First-principles data

Within r²SCAN+rVV10 and r²SCAN, Ba3TeS2 (P-3m1) is found to have a vibrational frequency with the highest IR intensity of 149 cm-1, an intensity of the strongest infrared line of 1060 km/mol, a sum of IR intensities of 1847 km/mol and an ωLO,max of 237 cm-1.
YCu3(OH)6Cl3 (P-3m1, No. 164) was studied in r²SCAN and HSE06, where its vibrational frequency with the highest IR intensity equals 3548 cm-1, its intensity of the strongest infrared line equals 5218 km/mol, its sum of IR intensities equals 11052 km/mol and its ωLO,max equals 3599 cm-1.
CaAg2SnSe4 (I222, No. 23) was studied in r²SCAN+rVV10 and r²SCAN, where its vibrational frequency with the highest IR intensity equals 178 cm-1, its intensity of the strongest infrared line equals 411 km/mol, its sum of IR intensities equals 1408 km/mol and its ωLO,max equals 253 cm-1.
Cs2MgH4 (I4/mmm, No. 139) was studied in r2SCAN, where its vibrational frequency with the highest IR intensity equals 500 cm-1, its intensity of the strongest infrared line equals 9203 km/mol, its sum of IR intensities equals 12787 km/mol and its ωLO,max equals 1101 cm-1.
Ca3Bi2 (P-3m1, No. 164) was studied in r²SCAN+rVV10 and r²SCAN, where its vibrational frequency with the highest IR intensity equals 130 cm-1, its intensity of the strongest infrared line equals 458 km/mol, its sum of IR intensities equals 1150 km/mol and its ωLO,max equals 196 cm-1.
CdMoO2(PO4) (P21/c, No. 14) was studied in r²SCAN+U and HSE06, where its vibrational frequency with the highest IR intensity equals 928 cm-1, its intensity of the strongest infrared line equals 1234 km/mol, its sum of IR intensities equals 8171 km/mol and its ωLO,max equals 1180 cm-1.
BaY2O4 (Pnma, No. 62) was studied in r2SCAN, where its vibrational frequency with the highest IR intensity equals 260 cm-1, its intensity of the strongest infrared line equals 2009 km/mol, its sum of IR intensities equals 5912 km/mol and its ωLO,max equals 583 cm-1.
Within r²SCAN and HSE06, RbNi(CN)2Br (I4/mmm, No. 139) is found to have a vibrational frequency with the highest IR intensity of 2196 cm-1, an intensity of the strongest infrared line of 416 km/mol, a sum of IR intensities of 772 km/mol and an ωLO,max of 2202 cm-1.
Within r2SCAN, K3O(NO2) (I4cm, No. 108) is found to have a vibrational frequency with the highest IR intensity of 1230 cm-1, an intensity of the strongest infrared line of 1089 km/mol, a sum of IR intensities of 2589 km/mol and an ωLO,max of 1255 cm-1.
BaNb4O11 (P6322, No. 182) was studied in r2SCAN, where its vibrational frequency with the highest IR intensity equals 41 cm-1, its intensity of the strongest infrared line equals 5752 km/mol, its sum of IR intensities equals 37453 km/mol and its ωLO,max equals 854 cm-1.
Within r2SCAN, BiScF6 (R-3, No. 148) is found to have a vibrational frequency with the highest IR intensity of 382 cm-1, an intensity of the strongest infrared line of 1927 km/mol, a sum of IR intensities of 4312 km/mol and an ωLO,max of 591 cm-1.
Within r²SCAN+rVV10 and r²SCAN, CuH10C10P2O2I (C2) is found to have a vibrational frequency with the highest IR intensity of 3537 cm-1, an intensity of the strongest infrared line of 1082 km/mol, a sum of IR intensities of 4243 km/mol and an ωLO,max of 3554 cm-1.
beta-K2SO4 was studied in r2SCAN, where its vibrational frequency with the highest IR intensity equals 1102 cm-1, its intensity of the strongest infrared line equals 744 km/mol, its sum of IR intensities equals 2855 km/mol and its ωLO,max equals 1189 cm-1.
Within r2SCAN, Ba2NdAlO5 (P21, No. 4) is found to have a vibrational frequency with the highest IR intensity of 222 cm-1, an intensity of the strongest infrared line of 788 km/mol, a sum of IR intensities of 6816 km/mol and an ωLO,max of 797 cm-1.
Within r2SCAN, SrCaO2 (I41/amd, No. 141) is found to have a vibrational frequency with the highest IR intensity of 169 cm-1, an intensity of the strongest infrared line of 1115 km/mol, a sum of IR intensities of 2653 km/mol and an ωLO,max of 527 cm-1.
GeAsTe3 (P-31m, No. 162) was studied in r²SCAN+rVV10 and r²SCAN, where its vibrational frequency with the highest IR intensity equals 52 cm-1, its intensity of the strongest infrared line equals 875 km/mol, its sum of IR intensities equals 2295 km/mol and its ωLO,max equals 235 cm-1.
cubic La2O3 (Ia-3) was studied in r2SCAN, where its vibrational frequency with the highest IR intensity equals 279 cm-1, its intensity of the strongest infrared line equals 1880 km/mol, its sum of IR intensities equals 4591 km/mol and its ωLO,max equals 538 cm-1.
Within r2SCAN, glaserite-type K3HoV2O8 is found to have a vibrational frequency with the highest IR intensity of 760 cm-1, an intensity of the strongest infrared line of 6278 km/mol, a sum of IR intensities of 10956 km/mol and an ωLO,max of 1011 cm-1.
Within r2SCAN, Zn2InGaO5 (P63/mmc, No. 194) is found to have a vibrational frequency with the highest IR intensity of 347 cm-1, an intensity of the strongest infrared line of 1573 km/mol, a sum of IR intensities of 5108 km/mol and an ωLO,max of 636 cm-1.
BiScO4 (P2/c, No. 13) was studied in r2SCAN, where its vibrational frequency with the highest IR intensity equals 366 cm-1, its intensity of the strongest infrared line equals 1014 km/mol, its sum of IR intensities equals 6171 km/mol and its ωLO,max equals 689 cm-1.
Ba2SrIrO6 (Fm-3m, No. 225) was studied in PBEsol+U, where its vibrational frequency with the highest IR intensity equals 582 cm-1, its intensity of the strongest infrared line equals 1930 km/mol, its sum of IR intensities equals 9474 km/mol and its ωLO,max equals 682 cm-1.
ZnGaAlSe4 (I-4, No. 82) was studied in r2SCAN, where its vibrational frequency with the highest IR intensity equals 344 cm-1, its intensity of the strongest infrared line equals 656 km/mol, its sum of IR intensities equals 1727 km/mol and its ωLO,max equals 386 cm-1.
Within r²SCAN+U and HSE06, BaNi4O8 (R-3m) is found to have a vibrational frequency with the highest IR intensity of 532 cm-1, an intensity of the strongest infrared line of 3881 km/mol, a sum of IR intensities of 7231 km/mol and an ωLO,max of 670 cm-1.
Within r2SCAN, AlTaO4 (C2/m) is found to have a vibrational frequency with the highest IR intensity of 493 cm-1, an intensity of the strongest infrared line of 1259 km/mol, a sum of IR intensities of 6534 km/mol and an ωLO,max of 1054 cm-1.